Calculated properties

Q: What does DFT (r2SCAN) give for Cu2SnTe3 [Cmc21] (+2% biaxial strain in the (001) plane, other dimensions held)?
A: The calculated VBM–CBM gap is 0.00 eV.